DFT results

Within HSE06 hybrid DFT, a neutral As vacancy (site 1 of 2) in Nb4AsP3 (Pmm2, No. 25) (32-atom host supercell, chemical potentials taken from the elemental phases) (remark: doubtful: it includes the strain energy of another functional's geometry) is found to have an E_form of 4.24 eV.

Within r²SCAN+rVV10+SOC, neutral S on the Se site in V5Se2S2 (C2/m, No. 12) (27-atom host supercell, chemical potentials taken from the elemental phases) (remark: doubtful: it includes the strain energy of another functional's geometry) is found to have an E_form of -0.69 eV.